At the HSE06+BSE level, Pb3Sb2O8 (space group C2/m) (+3% biaxial strain in the (001) plane) shows an E_b^exc of the direct-exciton ground state of 0.376 eV, an energy of the lowest optically active exciton of 2.914 eV and a refractive index at 589 nm including excitonic effects of 2.556.
According to DFT (PBEsol), GaAl3Ca2Se8 (space group Pm) has an electron effective mass of 0.53 mₑ.
According to HSE12s+SOC, Ba4SbO6 (space group R-3c) has a mean density of states in a window of roughly ±0.4 eV centred on E_F of 0.262 states/eV per atom.
According to HSEsol, Sn6N6TeS2 (space group P-31m) has a theoretical bandgap energy of 0.00 eV.
At the DFT (PBEsol) level, CdIn2SiO6 (space group R3) (+1.5% uniaxial strain along [0001]) shows a theoretical bandgap energy of 1.25 eV.
According to HSE06 hybrid DFT, MoP2 (molybdenum diphosphide) (space group C2/m) has a Debye temperature from elastic constants of 642.9 K.
According to AM05, Si (silicon) (space group P4_2/mnm) has a theoretical bandgap energy of 1.28 eV. Experiment gives Si (phase not stated) a band gap of 1.1 eV (indirect, bulk).
According to HSE06 hybrid DFT, W2SO5 (space group P4mm) (+3.6% shear strain between [001] and [110]) has a mean nearest-neighbour (NN) spacing of 1.867 angstrom, a min. O–1NN distance of 1.694 angstrom and a distance from O to its farthest first-shell neighbor of 1.895 angstrom.